NbC in Fm3̄m, cubic, oxygen trapped by the carbon vacancy by PBEsol on rescaled r²SCAN geometries (remark: not checked against measurements) -> log₁₀(N_vac/N_host) for a trapped O fraction of 0.5 at T = 100 °C -57.7, log₁₀(N_vac/N_host) for a trapped O fraction of 0.5 at T = 400 °C -31.5, log₁₀(N_vac/N_host) for a trapped O fraction of 0.5 at T = 800 °C -19.4
TiTaN₂ in I4₁/amd, tetragonal, oxygen trapped by the tantalum vacancy by DFT (r2SCAN) (remark: not checked against measurements; the real crystal is probably full of vacancies, unlike this ideal one; the lone vacancy reconstructs, with one Ti atom moved from its own site to a site of Ta) -> log₁₀(N_vac/N_host) for a trapped O fraction of 0.5 at T = 100 °C -11.2, log₁₀(N_vac/N_host) for a trapped O fraction of 0.5 at T = 400 °C -6.4, log₁₀(N_vac/N_host) for a trapped O fraction of 0.5 at T = 800 °C -4.2